Simulation summary

an O vacancy near the interface of GeO2 on Ge(001), 2.7 Å into the amorphous GeO2 from interface 1, at a site bonded to 2 Ge by TASK (remark: one site in one model; shallow levels aren't counted; includes a wider rearrangement of the stack; its rebonding leaves an atom further out short of a bond) => q(E_F = E_VBM), Ge 0.00 e, most stable charge state for a Fermi level at the Ge conduction-band edge -2 e
interstitial O near the Al2O3/Ge(001) interface, 0.6 Å into the Ge from interface 2, the lower (001) face of Ge against Al2O3, bonded to 2 Ge at charge 0, bonded to 1 Al + 2 Ge at charge -2 by TASK (remark: one site in one model; shallow levels aren't counted) => q(E_F = E_VBM), Ge 0.00 e, most stable charge state for a Fermi level at the Ge conduction-band edge -2 e